Relaxed structures from a DFT study of Al on Ti's site at the top of the slip by 1/3[-12-10] on (10-10) in Ti (P63/mmc)

They can include metastable forms and reference structures, such as a clean host or a free molecule. Learned potentials proposed many of the starting structures, and made any amorphous part.

A guest at one site (AlTi143, net moment 1.5 μB), relaxed in r2SCAN with the slip held:
144
Lattice="5.8718 -9.2776 0 5.8718 9.2776 0 0.4404 0 23.0666" pbc="T T T"
Ti 5.873 -5.798 0.772
Ti 2.935 -1.162 0.769
Ti 5.872 -1.158 0.776
Ti 8.807 -1.157 0.776
Ti 2.935 3.482 0.769
Ti 5.872 3.478 0.776
Ti 8.807 3.477 0.776
Ti 5.873 8.117 0.772
Ti 4.404 -3.483 1.641
Ti 7.34 -3.472 1.639
Ti 1.469 1.16 1.643
Ti 4.401 1.16 1.635
Ti 10.277 1.16 1.644
Ti 4.404 5.803 1.641
Ti 7.34 5.792 1.639
Ti 7.341 1.16 1.652
Ti 4.403 -5.805 3.317
Ti 7.34 -5.79 3.303
Ti 1.468 -1.168 3.303
Ti 4.402 -1.159 3.301
Ti 7.342 -1.16 3.329
Ti 10.275 -1.153 3.317
Ti 4.402 3.479 3.301
Ti 7.342 3.479 3.329
Ti 5.884 -8.118 4.208
Ti 2.943 -3.488 4.203
Ti 5.863 -3.477 4.201
Ti 8.815 -3.47 4.203
Ti 2.931 1.16 4.198
Ti 5.864 1.16 4.201
Ti 8.811 1.16 4.219
Ti 5.863 5.796 4.201
Ti 5.883 -5.8 5.836
Ti 2.932 -1.176 5.823
Ti 5.855 -1.159 5.839
Ti 2.932 3.495 5.823
Ti 5.855 3.479 5.839
Ti 5.883 8.12 5.836
Ti 8.818 -1.153 5.86
Ti 8.818 3.473 5.86
Ti 7.33 -3.457 6.748
Ti 7.33 5.776 6.748
Ti 4.411 -3.471 6.798
Ti 1.495 1.16 6.789
Ti 4.384 1.16 6.765
Ti 7.319 1.16 6.771
Ti 10.296 1.16 6.785
Ti 4.411 5.791 6.798
Ti 7.351 -5.755 8.278
Ti 1.479 -1.204 8.278
Ti 7.325 -1.138 8.328
Ti 7.325 3.457 8.328
Ti 4.435 -5.805 8.364
Ti 10.306 -1.153 8.364
Ti 4.376 -1.13 8.364
Ti 4.376 3.449 8.364
Ti 2.919 -3.47 9.331
Ti 8.791 -3.488 9.331
Al 2.885 1.16 9.346
Ti 5.889 -8.118 9.439
Ti 5.883 -3.448 9.413
Ti 8.814 1.16 9.37
Ti 5.883 5.767 9.413
Ti 5.91 1.16 9.472
Ti 7.758 -5.809 10.935
Ti 1.886 -1.149 10.935
Ti 4.85 -5.795 11.026
Ti 7.766 -1.164 10.976
Ti 10.722 -1.163 11.026
Ti 7.766 3.484 10.976
Ti 4.874 -1.142 11.068
Ti 4.874 3.461 11.068
Ti 3.372 -3.473 12.015
Ti 9.243 -3.485 12.015
Ti 9.243 1.16 12.044
Ti 6.29 -8.118 12.097
Ti 6.323 -3.49 12.065
Ti 3.369 1.16 12.07
Ti 6.335 1.16 12.105
Ti 6.323 5.809 12.065
Ti 6.321 -5.799 13.624
Ti 3.361 -1.157 13.596
Ti 6.322 -1.165 13.641
Ti 9.245 -1.164 13.602
Ti 3.361 3.477 13.596
Ti 6.322 3.484 13.641
Ti 9.245 3.484 13.602
Ti 6.321 8.119 13.624
Ti 4.842 -3.476 14.538
Ti 4.827 1.16 14.546
Ti 4.842 5.796 14.538
Ti 7.785 -3.479 14.552
Ti 1.921 1.16 14.56
Ti 7.786 1.16 14.565
Ti 10.71 1.16 14.561
Ti 7.785 5.798 14.552
Ti 4.842 -5.794 16.182
Ti 7.783 -5.797 16.189
Ti 1.911 -1.161 16.189
Ti 4.837 -1.16 16.182
Ti 7.787 -1.162 16.192
Ti 10.714 -1.164 16.182
Ti 4.837 3.479 16.182
Ti 7.787 3.482 16.192
Ti 6.309 -8.118 17.075
Ti 3.378 -3.477 17.077
Ti 6.311 -3.477 17.07
Ti 9.25 -3.481 17.077
Ti 3.377 1.16 17.086
Ti 6.311 1.16 17.071
Ti 9.251 1.16 17.086
Ti 6.311 5.796 17.07
Ti 6.311 -5.798 18.745
Ti 6.311 -1.159 18.746
Ti 6.311 3.478 18.746
Ti 6.311 8.117 18.745
Ti 3.377 -1.161 18.75
Ti 9.25 -1.162 18.751
Ti 3.377 3.48 18.75
Ti 9.25 3.481 18.751
Ti 4.846 -3.479 19.617
Ti 7.779 -3.478 19.614
Ti 1.908 1.16 19.618
Ti 4.844 1.16 19.619
Ti 7.78 1.16 19.617
Ti 10.716 1.16 19.62
Ti 4.846 5.798 19.617
Ti 7.779 5.797 19.614
Ti 4.845 -5.798 21.299
Ti 7.779 -5.797 21.296
Ti 1.907 -1.161 21.296
Ti 4.845 -1.159 21.299
Ti 7.779 -1.16 21.297
Ti 10.717 -1.16 21.299
Ti 4.845 3.478 21.299
Ti 7.779 3.48 21.297
Ti 6.313 -8.118 22.16
Ti 3.377 -3.482 22.157
Ti 6.312 -3.478 22.159
Ti 9.248 -3.477 22.157
Ti 3.374 1.16 22.158
Ti 6.315 1.16 22.161
Ti 9.247 1.16 22.161
Ti 6.312 5.797 22.159

A guest at one site (AlTi143, net moment 0.8 μB), relaxed in r2SCAN with the slip held:
144
Lattice="5.8718 -9.2776 0 5.8718 9.2776 0 0.4404 0 23.0666" pbc="T T T"
Ti 5.867 -5.799 0.78
Ti 2.936 -1.159 0.777
Ti 5.873 -1.159 0.775
Ti 8.808 -1.16 0.777
Ti 2.94 3.479 0.783
Ti 5.867 3.479 0.781
Ti 8.811 3.479 0.783
Ti 5.873 8.117 0.775
Ti 7.338 -3.486 1.643
Ti 1.466 1.167 1.643
Ti 7.339 1.161 1.642
Ti 7.339 5.797 1.642
Ti 4.407 -3.475 1.651
Ti 4.403 1.158 1.652
Ti 10.279 1.156 1.651
Ti 4.403 5.8 1.652
Ti 4.402 -5.799 3.325
Ti 7.336 -5.799 3.332
Ti 1.469 -1.155 3.304
Ti 4.409 -1.159 3.335
Ti 7.34 -1.164 3.304
Ti 10.28 -1.16 3.335
Ti 4.403 3.479 3.331
Ti 7.335 3.479 3.317
Ti 5.88 -8.112 4.22
Ti 2.925 -3.478 4.198
Ti 5.88 -3.485 4.22
Ti 8.799 -3.484 4.211
Ti 2.927 1.164 4.211
Ti 5.884 1.159 4.207
Ti 8.796 1.159 4.198
Ti 5.884 5.8 4.207
Ti 5.901 -1.175 5.849
Ti 8.793 -1.174 5.832
Ti 2.921 -1.146 5.832
Ti 8.792 3.479 5.846
Ti 5.901 8.133 5.849
Ti 5.854 -5.799 5.886
Ti 2.937 3.479 5.876
Ti 5.876 3.479 5.867
Ti 4.369 -3.456 6.739
Ti 4.418 1.145 6.734
Ti 10.241 1.137 6.739
Ti 4.418 5.814 6.734
Ti 7.351 -3.512 6.827
Ti 1.479 1.193 6.827
Ti 7.349 1.158 6.782
Ti 7.349 5.8 6.782
Ti 4.421 -5.799 8.29
Ti 4.417 -1.155 8.315
Ti 7.369 -1.18 8.343
Ti 10.289 -1.165 8.315
Ti 1.497 -1.139 8.343
Ti 4.329 3.479 8.311
Al 7.309 -5.799 8.401
Ti 7.343 3.479 8.388
Ti 5.859 -8.129 9.333
Ti 5.859 -3.468 9.333
Ti 5.839 1.19 9.336
Ti 5.839 5.769 9.336
Ti 2.97 -3.489 9.426
Ti 8.819 -3.484 9.386
Ti 2.948 1.164 9.386
Ti 8.842 1.17 9.426
Ti 4.834 -5.799 10.943
Ti 7.771 -1.17 11.022
Ti 10.684 -1.172 10.95
Ti 1.899 -1.15 11.022
Ti 4.812 -1.148 10.95
Ti 4.855 3.479 10.988
Ti 7.82 -5.799 11.077
Ti 7.822 3.479 11.076
Ti 6.292 -8.117 12.032
Ti 6.292 -3.48 12.032
Ti 9.251 -3.49 12.048
Ti 3.379 1.171 12.048
Ti 6.315 1.162 12.014
Ti 6.315 5.796 12.014
Ti 3.391 -3.468 12.075
Ti 9.262 1.149 12.075
Ti 6.301 -5.799 13.617
Ti 6.301 -1.16 13.594
Ti 9.249 -1.17 13.615
Ti 3.377 -1.149 13.615
Ti 3.391 3.479 13.643
Ti 6.31 3.479 13.624
Ti 9.268 3.479 13.634
Ti 6.301 8.118 13.594
Ti 7.775 -3.484 14.537
Ti 1.903 1.165 14.537
Ti 4.85 1.159 14.544
Ti 7.779 1.16 14.539
Ti 4.85 5.799 14.544
Ti 7.779 5.798 14.539
Ti 4.845 -3.474 14.557
Ti 10.717 1.154 14.557
Ti 4.848 -5.799 16.194
Ti 7.776 -5.799 16.186
Ti 1.903 -1.159 16.172
Ti 4.846 -1.156 16.186
Ti 7.775 -1.16 16.172
Ti 10.717 -1.164 16.186
Ti 4.849 3.479 16.191
Ti 7.783 3.479 16.187
Ti 6.315 -8.12 17.077
Ti 3.375 -3.477 17.073
Ti 6.315 -3.477 17.077
Ti 9.245 -3.479 17.066
Ti 3.373 1.16 17.066
Ti 6.314 1.161 17.075
Ti 9.247 1.158 17.073
Ti 6.314 5.797 17.075
Ti 3.373 -1.158 18.743
Ti 6.315 -1.159 18.746
Ti 9.245 -1.162 18.743
Ti 3.377 3.479 18.747
Ti 9.248 3.479 18.749
Ti 6.315 8.117 18.746
Ti 6.312 -5.799 18.751
Ti 6.314 3.479 18.751
Ti 4.843 -3.477 19.617
Ti 7.781 -3.481 19.619
Ti 1.909 1.162 19.619
Ti 4.844 1.159 19.614
Ti 7.781 1.16 19.618
Ti 10.715 1.158 19.617
Ti 4.844 5.799 19.614
Ti 7.781 5.798 19.618
Ti 4.845 -5.799 21.299
Ti 7.781 -5.799 21.307
Ti 1.909 -1.16 21.299
Ti 4.844 -1.159 21.298
Ti 7.781 -1.159 21.299
Ti 10.716 -1.161 21.298
Ti 4.842 3.479 21.298
Ti 7.781 3.479 21.304
Ti 6.311 -8.118 22.163
Ti 3.378 -3.479 22.163
Ti 6.311 -3.479 22.163
Ti 9.249 -3.479 22.164
Ti 3.377 1.16 22.164
Ti 6.31 1.161 22.161
Ti 9.25 1.16 22.163
Ti 6.31 5.797 22.161

A guest at one site (AlTi143, net moment 0.4 μB), relaxed in r2SCAN with the slip held:
144
Lattice="5.8718 -9.2776 0 5.8718 9.2776 0 0.4404 0 23.0666" pbc="T T T"
Ti 5.871 -5.794 0.769
Ti 2.936 -1.162 0.768
Ti 5.872 -1.158 0.784
Ti 8.808 -1.159 0.781
Ti 2.936 3.482 0.768
Ti 5.872 3.478 0.784
Ti 8.808 3.478 0.781
Ti 5.871 8.113 0.769
Ti 7.341 -3.47 1.642
Ti 1.468 1.16 1.634
Ti 4.401 1.16 1.645
Ti 10.278 1.16 1.645
Ti 7.341 5.789 1.642
Ti 4.402 -3.478 1.652
Ti 7.343 1.16 1.655
Ti 4.402 5.797 1.652
Ti 4.407 -5.799 3.322
Ti 7.341 -5.778 3.292
Ti 1.469 -1.18 3.292
Ti 4.398 -1.158 3.325
Ti 7.342 -1.153 3.334
Ti 10.278 -1.159 3.322
Ti 4.398 3.478 3.325
Ti 7.342 3.473 3.334
Ti 5.9 -8.118 4.199
Ti 2.94 -3.472 4.218
Ti 5.866 -3.482 4.208
Ti 8.812 -3.486 4.218
Ti 2.91 1.16 4.201
Ti 5.856 1.16 4.212
Ti 8.824 1.16 4.224
Ti 5.866 5.801 4.208
Ti 5.86 -1.155 5.849
Ti 5.86 3.474 5.849
Ti 5.889 -5.817 5.855
Ti 8.823 -1.161 5.856
Ti 2.915 -1.136 5.875
Ti 2.915 3.456 5.875
Ti 8.823 3.481 5.856
Ti 5.889 8.136 5.855
Al 1.459 1.16 6.725
Ti 4.416 -3.467 6.77
Ti 7.327 -3.494 6.753
Ti 4.385 1.16 6.816
Ti 7.334 1.16 6.769
Ti 10.311 1.16 6.823
Ti 4.416 5.787 6.77
Ti 7.327 5.813 6.753
Ti 7.327 -5.799 8.283
Ti 1.455 -1.16 8.283
Ti 7.337 -1.16 8.31
Ti 7.337 3.479 8.31
Ti 4.373 -5.759 8.384
Ti 4.45 -1.174 8.413
Ti 10.245 -1.199 8.384
Ti 4.45 3.494 8.413
Ti 2.884 1.16 9.248
Ti 5.885 -8.118 9.347
Ti 2.907 -3.46 9.32
Ti 8.778 -3.498 9.32
Ti 8.805 1.16 9.347
Ti 5.905 -3.483 9.453
Ti 5.905 1.16 9.452
Ti 5.905 5.803 9.453
Ti 7.76 -5.825 10.913
Ti 7.753 -1.173 10.946
Ti 1.888 -1.133 10.913
Ti 7.753 3.492 10.946
Ti 4.856 -5.803 11.055
Ti 4.879 -1.158 11.094
Ti 10.728 -1.155 11.055
Ti 4.879 3.477 11.094
Ti 6.317 -8.118 12.04
Ti 3.362 -3.472 12.003
Ti 9.234 -3.486 12.003
Ti 3.375 1.16 11.987
Ti 9.218 1.16 12.031
Ti 6.329 -3.489 12.092
Ti 6.334 1.16 12.101
Ti 6.329 5.809 12.092
Ti 6.324 -5.808 13.623
Ti 3.361 -1.155 13.602
Ti 6.331 -1.161 13.643
Ti 9.233 -1.166 13.603
Ti 3.361 3.474 13.602
Ti 6.331 3.481 13.643
Ti 9.233 3.485 13.603
Ti 6.324 8.128 13.623
Ti 4.841 -3.477 14.533
Ti 1.914 1.16 14.539
Ti 4.839 1.16 14.533
Ti 10.71 1.16 14.524
Ti 4.841 5.797 14.533
Ti 7.783 -3.484 14.555
Ti 7.786 1.16 14.57
Ti 7.783 5.803 14.555
Ti 4.84 -5.8 16.173
Ti 7.783 -5.803 16.187
Ti 1.912 -1.156 16.187
Ti 4.84 -1.159 16.179
Ti 7.786 -1.164 16.197
Ti 10.711 -1.159 16.173
Ti 4.84 3.478 16.179
Ti 7.786 3.483 16.197
Ti 6.309 -8.118 17.063
Ti 3.38 -3.477 17.076
Ti 6.308 -3.48 17.069
Ti 9.252 -3.481 17.076
Ti 3.378 1.16 17.074
Ti 6.31 1.16 17.07
Ti 9.251 1.16 17.081
Ti 6.308 5.8 17.069
Ti 6.31 -5.8 18.743
Ti 3.377 -1.159 18.748
Ti 6.31 -1.16 18.746
Ti 9.251 -1.161 18.749
Ti 3.377 3.478 18.748
Ti 6.31 3.48 18.746
Ti 9.251 3.48 18.749
Ti 6.31 8.119 18.743
Ti 4.845 -3.478 19.618
Ti 7.779 -3.477 19.614
Ti 1.907 1.16 19.614
Ti 4.846 1.16 19.617
Ti 7.78 1.16 19.617
Ti 10.716 1.16 19.618
Ti 4.845 5.797 19.618
Ti 7.779 5.797 19.614
Ti 4.846 -5.799 21.299
Ti 7.779 -5.796 21.296
Ti 1.907 -1.162 21.296
Ti 4.844 -1.159 21.3
Ti 7.78 -1.159 21.301
Ti 10.717 -1.159 21.299
Ti 4.844 3.478 21.3
Ti 7.78 3.478 21.301
Ti 6.314 -8.118 22.16
Ti 3.378 -3.482 22.16
Ti 6.311 -3.475 22.161
Ti 9.249 -3.476 22.16
Ti 3.375 1.16 22.158
Ti 6.312 1.16 22.168
Ti 9.249 1.16 22.166
Ti 6.311 5.794 22.161

A guest at one site (AlTi143), relaxed in r2SCAN with the slip held:
144
Lattice="5.8718 -9.2776 0 5.8718 9.2776 0 0.4404 0 23.0666" pbc="T T T"
Ti 5.9 -5.799 0.75
Ti 5.843 3.479 0.749
Ti 5.872 -1.16 0.783
Ti 8.808 -1.177 0.77
Ti 2.936 -1.142 0.77
Al 2.935 3.479 0.784
Ti 8.808 3.479 0.769
Ti 5.872 8.118 0.783
Ti 4.413 -3.48 1.637
Ti 7.364 -3.489 1.628
Ti 1.492 1.17 1.628
Ti 4.38 1.17 1.628
Ti 7.331 1.16 1.637
Ti 10.284 1.16 1.637
Ti 4.38 5.789 1.628
Ti 7.331 5.798 1.637
Ti 4.414 -5.799 3.305
Ti 7.377 -5.799 3.304
Ti 1.469 -1.158 3.308
Ti 4.403 -1.158 3.308
Ti 7.34 -1.162 3.308
Ti 10.275 -1.161 3.308
Ti 4.366 3.479 3.304
Ti 7.33 3.479 3.304
Ti 5.878 -8.116 4.192
Ti 2.936 -3.484 4.192
Ti 5.878 -3.481 4.192
Ti 8.808 -3.46 4.242
Ti 2.936 1.14 4.242
Ti 5.866 1.161 4.191
Ti 8.808 1.165 4.192
Ti 5.866 5.797 4.191
Ti 5.88 -5.799 5.836
Ti 2.936 -1.171 5.846
Ti 5.872 -1.16 5.832
Ti 8.808 -1.148 5.846
Ti 5.863 3.479 5.833
Ti 8.808 3.479 5.829
Ti 5.872 8.119 5.832
Ti 2.936 3.479 5.852
Ti 4.405 -3.483 6.763
Ti 7.34 -3.475 6.783
Ti 1.468 1.156 6.783
Ti 4.405 1.155 6.783
Ti 7.338 1.162 6.762
Ti 10.277 1.163 6.763
Ti 4.405 5.803 6.783
Ti 7.338 5.796 6.762
Ti 4.405 -5.799 8.335
Ti 7.339 -5.799 8.344
Ti 1.466 -1.164 8.34
Ti 4.406 -1.165 8.341
Ti 7.338 -1.155 8.34
Ti 10.278 -1.154 8.341
Ti 4.405 3.479 8.34
Ti 7.338 3.479 8.329
Ti 5.87 -8.117 9.384
Ti 2.934 -3.482 9.375
Ti 5.87 -3.48 9.384
Ti 8.81 -3.477 9.388
Ti 2.938 1.157 9.388
Ti 5.874 1.16 9.386
Ti 8.806 1.163 9.375
Ti 5.874 5.798 9.386
Ti 4.846 -5.799 11.008
Ti 7.784 -5.799 11.014
Ti 1.908 -1.163 11.007
Ti 4.844 -1.161 11.008
Ti 7.78 -1.157 11.007
Ti 10.716 -1.158 11.008
Ti 4.842 3.479 11.008
Ti 7.777 3.479 10.999
Ti 3.376 -3.481 12.046
Ti 9.248 1.161 12.046
Ti 6.314 -8.118 12.051
Ti 6.314 -3.479 12.051
Ti 9.248 -3.479 12.053
Ti 3.377 1.16 12.053
Ti 6.31 1.16 12.052
Ti 6.31 5.798 12.052
Ti 6.313 -5.799 13.622
Ti 3.376 -1.161 13.619
Ti 6.312 -1.16 13.62
Ti 9.248 -1.159 13.619
Ti 3.377 3.479 13.625
Ti 6.311 3.479 13.62
Ti 9.247 3.479 13.619
Ti 6.312 8.118 13.62
Ti 4.845 -3.48 14.549
Ti 7.779 1.16 14.549
Ti 10.717 1.16 14.549
Ti 7.779 5.798 14.549
Ti 7.78 -3.479 14.553
Ti 1.908 1.16 14.553
Ti 4.844 1.16 14.554
Ti 4.844 5.798 14.554
Ti 4.846 -5.799 16.191
Ti 7.779 -5.799 16.195
Ti 1.909 -1.16 16.189
Ti 4.843 -1.161 16.189
Ti 7.781 -1.159 16.189
Ti 10.715 -1.159 16.189
Ti 4.846 3.479 16.194
Ti 7.778 3.479 16.192
Ti 6.315 -8.12 17.079
Ti 3.376 -3.479 17.074
Ti 6.315 -3.477 17.079
Ti 9.248 -3.485 17.079
Ti 3.376 1.165 17.079
Ti 6.309 1.158 17.08
Ti 9.248 1.159 17.074
Ti 6.309 5.801 17.08
Ti 3.376 -1.153 18.744
Ti 9.248 -1.166 18.744
Ti 9.248 3.479 18.75
Ti 6.311 -5.799 18.754
Ti 6.312 -1.16 18.76
Ti 3.376 3.479 18.767
Ti 6.314 3.479 18.754
Ti 6.312 8.118 18.76
Ti 4.837 -3.474 19.611
Ti 7.783 -3.486 19.628
Ti 1.911 1.166 19.628
Ti 4.842 1.166 19.628
Ti 7.787 1.155 19.611
Ti 10.709 1.155 19.611
Ti 4.842 5.792 19.628
Ti 7.787 5.803 19.611
Ti 4.841 -5.799 21.295
Ti 7.772 -5.799 21.346
Ti 7.793 -1.174 21.298
Ti 10.704 -1.174 21.298
Ti 1.921 -1.146 21.298
Ti 4.832 -1.146 21.298
Ti 4.852 3.479 21.345
Ti 7.783 3.479 21.295
Ti 6.28 -8.139 22.141
Ti 3.376 -3.473 22.147
Ti 6.28 -3.458 22.141
Ti 6.344 1.138 22.141
Ti 9.248 1.153 22.147
Ti 6.344 5.82 22.141
Ti 9.248 -3.495 22.191
Ti 3.376 1.175 22.191

A guest at one site (AlTi143, net moment 0.1 μB), relaxed in r2SCAN with the slip held:
144
Lattice="5.8718 -9.2776 0 5.8718 9.2776 0 0.4404 0 23.0666" pbc="T T T"
Ti 5.909 -5.799 0.763
Ti 2.936 -1.158 0.765
Ti 5.872 -1.161 0.765
Ti 8.808 -1.161 0.765
Ti 2.897 3.479 0.762
Ti 5.862 3.479 0.76
Ti 8.818 3.479 0.761
Ti 5.872 8.12 0.765
Ti 4.41 -3.482 1.63
Ti 4.398 1.162 1.63
Ti 7.34 1.166 1.632
Ti 10.282 1.162 1.63
Ti 4.398 5.796 1.63
Ti 7.34 5.792 1.632
Ti 7.34 -3.457 1.677
Ti 1.468 1.138 1.677
Ti 4.409 -5.799 3.309
Ti 7.339 -5.799 3.322
Ti 1.468 -1.169 3.321
Ti 4.404 -1.16 3.306
Ti 10.276 -1.16 3.306
Ti 7.34 -1.15 3.321
Ti 4.399 3.479 3.309
Ti 7.34 3.479 3.304
Ti 5.871 -8.121 4.214
Ti 2.937 -3.481 4.197
Ti 5.871 -3.476 4.214
Ti 8.809 -3.476 4.214
Ti 2.937 1.156 4.214
Ti 5.871 1.162 4.196
Ti 8.809 1.162 4.197
Ti 5.871 5.797 4.196
Ti 5.873 -5.799 5.845
Ti 2.939 -1.164 5.842
Ti 5.869 -1.155 5.842
Ti 8.811 -1.155 5.842
Ti 2.935 3.479 5.844
Ti 5.87 3.479 5.833
Ti 8.809 3.479 5.835
Ti 5.869 8.113 5.842
Ti 4.404 -3.48 6.775
Ti 7.34 -3.476 6.777
Ti 1.468 1.157 6.777
Ti 4.404 1.16 6.775
Ti 7.339 1.162 6.768
Ti 10.276 1.161 6.775
Ti 4.404 5.799 6.775
Ti 7.339 5.796 6.768
Ti 4.4 -5.799 8.344
Ti 7.34 -5.799 8.344
Ti 1.468 -1.162 8.343
Ti 4.404 -1.16 8.343
Ti 7.34 -1.157 8.343
Ti 10.276 -1.159 8.343
Ti 4.407 3.479 8.34
Ti 7.338 3.479 8.339
Ti 5.872 -8.117 9.387
Ti 2.934 -3.479 9.384
Ti 5.872 -3.48 9.387
Ti 8.809 -3.48 9.389
Ti 2.937 1.161 9.389
Ti 5.872 1.159 9.385
Ti 8.806 1.16 9.384
Ti 5.872 5.799 9.385
Ti 4.847 -5.799 11.014
Ti 7.781 -5.799 11.015
Ti 1.908 -1.161 11.011
Ti 4.844 -1.159 11.01
Ti 7.78 -1.159 11.011
Ti 10.716 -1.16 11.01
Ti 4.842 3.479 11.008
Ti 7.78 3.479 11.009
Ti 6.313 -8.117 12.055
Ti 3.377 -3.48 12.05
Ti 6.313 -3.48 12.055
Ti 9.248 -3.48 12.056
Ti 3.376 1.161 12.056
Ti 6.311 1.16 12.051
Ti 9.249 1.16 12.05
Ti 6.311 5.798 12.051
Ti 6.312 -5.799 13.628
Ti 3.376 -1.16 13.622
Ti 6.313 -1.16 13.622
Ti 9.248 -1.159 13.622
Ti 3.378 3.479 13.627
Ti 6.31 3.479 13.624
Ti 9.25 3.479 13.625
Ti 6.313 8.118 13.622
Ti 7.78 1.159 14.546
Ti 7.78 5.8 14.546
Ti 4.846 -3.478 14.553
Ti 7.781 -3.485 14.553
Ti 1.909 1.166 14.553
Ti 4.842 1.158 14.553
Ti 10.718 1.158 14.553
Ti 4.842 5.801 14.553
Ti 4.843 -5.799 16.193
Ti 7.78 -5.799 16.207
Ti 1.908 -1.154 16.182
Ti 4.844 -1.16 16.199
Ti 7.78 -1.165 16.182
Ti 10.716 -1.16 16.199
Ti 4.846 3.479 16.192
Ti 7.78 3.479 16.187
Ti 6.315 -8.112 17.084
Ti 3.37 -3.474 17.068
Ti 6.315 -3.485 17.084
Ti 9.245 -3.485 17.085
Ti 3.374 1.166 17.085
Ti 6.319 1.155 17.069
Ti 9.242 1.155 17.068
Ti 6.319 5.803 17.069
Ti 6.324 -1.174 18.746
Ti 9.236 -1.173 18.746
Ti 3.364 -1.146 18.746
Ti 6.316 3.479 18.742
Ti 9.244 3.479 18.742
Ti 6.324 8.132 18.746
Ti 6.303 -5.799 18.792
Ti 3.386 3.479 18.793
Ti 4.812 -3.457 19.599
Ti 7.78 -3.495 19.646
Ti 4.877 1.137 19.598
Ti 10.684 1.138 19.599
Ti 1.909 1.176 19.646
Ti 7.78 1.153 19.604
Ti 4.877 5.821 19.598
Ti 7.78 5.806 19.604
Ti 4.871 -5.799 21.271
Al 7.779 -5.799 21.302
Ti 4.844 -1.16 21.307
Ti 7.78 -1.179 21.294
Ti 10.716 -1.159 21.307
Ti 1.909 -1.141 21.294
Ti 4.817 3.479 21.27
Ti 7.78 3.479 21.291
Ti 6.336 -8.107 22.143
Ti 6.336 -3.49 22.143
Ti 9.224 -3.49 22.143
Ti 3.352 1.171 22.143
Ti 3.384 -3.479 22.152
Ti 6.304 1.16 22.152
Ti 9.256 1.16 22.152
Ti 6.304 5.798 22.152
